Simulation summary

ScTiAs [P4/nmm] / r²SCAN+rVV10, for the best-conducting or the mean polarisation (remark: above a zero of ε1 at 0.84 eV that is too damped to count) / lowest plasmon energy for the most conductive or the average polarisation 17.93 eV
Ca2MgZn [Cmcm] / r²SCAN, for the best-conducting or the mean polarisation (remark: above a zero of ε1 at 4.33 eV that is too damped to count) / lowest plasmon energy for the most conductive or the average polarisation 10.50 eV
AgSbTe2 [No. 166] / r²SCAN, for the best-conducting or the mean polarisation (remark: above a zero of ε1 at 0.43 eV that is too damped to count) / lowest plasmon energy for the most conductive or the average polarisation 6.54 eV
BaPdGe2 [No. 63] / r²SCAN, for the best-conducting or the mean polarisation (remark: above a zero of ε1 at 2.34 eV that is too damped to count) / lowest plasmon energy for the most conductive or the average polarisation 11.90 eV
Pd [Fm-3m] / r²SCAN, for the best-conducting or the mean polarisation / lowest plasmon energy for the most conductive or the average polarisation 7.72 eV
TaMo2 [No. 139] / r²SCAN, for the best-conducting or the mean polarisation (remark: above a zero of ε1 at 1.97 eV that is too damped to count) / lowest plasmon energy for the most conductive or the average polarisation 10.89 eV
TaAl5 [P6322] / r²SCAN, for the best-conducting or the mean polarisation (remark: above a zero of ε1 at 0.88 eV that is too damped to count) / lowest plasmon energy for the most conductive or the average polarisation 17.33 eV
Bi3MgO6 [No. 148] / r²SCAN+rVV10, for the best-conducting or the mean polarisation (remark: above a zero of ε1 at 0.70 eV that is too damped to count) / lowest plasmon energy for the most conductive or the average polarisation 10.05 eV
Hf3Si2 [No. 127] / r²SCAN+rVV10, for the best-conducting or the mean polarisation (remark: above a zero of ε1 at 1.21 eV that is too damped to count) / lowest plasmon energy for the most conductive or the average polarisation 18.54 eV
Ni3InSnSe2 [No. 166] / r²SCAN+rVV10, for the best-conducting or the mean polarisation (remark: above a zero of ε1 at 1.45 eV that is too damped to count) / lowest plasmon energy for the most conductive or the average polarisation 15.97 eV
La3ZnGa2 [No. 164] / r²SCAN, for the best-conducting or the mean polarisation (remark: above a zero of ε1 at 0.62 eV that is too damped to count) / lowest plasmon energy for the most conductive or the average polarisation 12.31 eV
NbPSe [No. 71], wavelength: 555, thickness: 200 / PBEsol, for the best-conducting or the mean polarisation (remark: above a zero of ε1 at 0.70 eV that is too damped to count) / lowest plasmon energy for the most conductive or the average polarisation 20.17 eV
Heusler Co2MnGa [No. 225] / r²SCAN, for the best-conducting or the mean polarisation (remark: above a zero of ε1 at 0.93 eV that is too damped to count) / lowest plasmon energy for the most conductive or the average polarisation 16.10 eV
V6Fe7 [R-3m] / r²SCAN, for the best-conducting or the mean polarisation (remark: above a zero of ε1 at 0.55 eV that is too damped to count) / lowest plasmon energy for the most conductive or the average polarisation 10.41 eV
Ta2Te [No. 129] / r²SCAN+rVV10, for the best-conducting or the mean polarisation (remark: above a zero of ε1 at 0.69 eV that is too damped to count) / lowest plasmon energy for the most conductive or the average polarisation 20.66 eV
Ta3VO8 [No. 8] / r²SCAN, for the best-conducting or the mean polarisation (remark: above a zero of ε1 at 1.80 eV that is too damped to count) / lowest plasmon energy for the most conductive or the average polarisation 2.11 eV